First-principles data

When PbO (P4/nmm) is measured, the formation enthalpy is -217.3 kJ/mol (litharge, 298 K). r²SCAN+rVV10 predicts that α-PbO in P4/nmm (remark: doubtful: it includes the strain energy of another functional's geometry) has a ΔEf of -1.36 eV per atom.

SevenNet-l3i5 (machine-learned potential) gives trigonal TaMoN2 in P-3m1 a ΔEf of -0.54 eV per atom.